DFT results

According to DD-RSH-CAM, bismuth incorporated on the selenium sublattice in Ge4Se3S [P-1, no. 2] (ordered-alloy cell, site 2i, Ge coordination number 3, mean interatomic distance to these Ge atoms 2.57 Å) has a distance between Bi and its nearest neighbor Ge in the +1 charge state of 2.79 Å, an off-center displacement of Bi (charge state +1) of 0.28 Å, a distance between Bi and its nearest neighbor Ge in the 0 charge state of 2.78 Å, an off-center displacement of Bi (charge state 0) of 0.12 Å, a distance between Bi and its nearest neighbor Ge in the -1 charge state of 2.77 Å and an off-center displacement of Bi (charge state -1) of 0.15 Å.